FeCo2NiB4 (Pm, #6) by DFT-r2SCAN (remark: doubtful) => density of states within about 0.2 eV of the Fermi level 0.200 states/eV per atom